Compound, Symmetry, Case, Method, Remark, Result
Mg5ZnTe6, P-31m, +2% uniaxial strain along [0001], HISS+SOC, -, V/N 26 Å3/atom
CuGaSnTe4, "I-4, #82", -, HSE06 hybrid DFT, without LO-TO splitting, highest-frequency Γ mode without LO–TO splitting 204 cm^-1
Cu2GeO3, "Cc, #9", -, r2SCAN meta-GGA, without LO-TO splitting, highest-frequency Γ mode without LO–TO splitting 785 cm^-1
LaAl2B2, "P-3m1, #164", in the LaAl2C2 lattice, DFT (PBEsol), -, N(E) within ~0.2 eV of EF 0.412 states/eV per atom; free-carrier plasma energy averaged over all directions 4.644 eV; ωp (basal plane) 4.655 eV; Drude plasma energy ħω_p along the c axis 4.621 eV; orientationally averaged ρλ figure of merit 12.98 10⁻¹⁶ Ω m²; ρλ perpendicular to the c-axis 12.67 10⁻¹⁶ Ω m²